{"compound": "orthorhombic Y3RhPd2", "space_group": "#65", "method": "r²SCAN", "electrons per atom (filled shells, Y 4d)": 2.0, "band centre from the Fermi level (filled shells, Y 4d) [eV]": -2.50, "electrons per atom (filled shells, Rh 4d)": 8.4, "band centre from the Fermi level (filled shells, Rh 4d) [eV]": -2.42, "electrons per atom (filled shells, Pd 4d)": 9.3, "band centre from the Fermi level (filled shells, Pd 4d) [eV]": -3.45}
{"compound": "BaYCuCoO5", "space_group": "P4/nmm", "method": "r2SCAN+U", "electrons per atom (filled shells, Co 3d)": 6.9, "band centre from the valence band top (filled shells, Co 3d) [eV]": -4.50, "electrons per atom (filled shells, O 2p)": 5.1, "band centre from the valence band top (filled shells, O 2p) [eV]": -2.65}
{"compound": "Pt2PdSn", "space_group": "P4/mmm", "method": "r²SCAN", "calculated band gap with spin-orbit coupling [eV]": 0.00}
{"compound": "tetragonal Sr2Rh4Ga3Sn", "space_group": "#115", "method": "r²SCAN", "interband ε2 (0.5 eV)": 78, "interband ε2 (0.75 eV)": 43, "interband ε2 (1 eV)": 36, "interband ε2 (1.25 eV)": 32, "interband ε2 (1.5 eV)": 23, "interband ε2 (2 eV)": 16}